| Formula | Space group | Method | net magnetic moment μ [μB per atom] |
|---|---|---|---|
| Ac3SiBi2 | No. 12 | r2SCAN meta-GGA | 0.00 |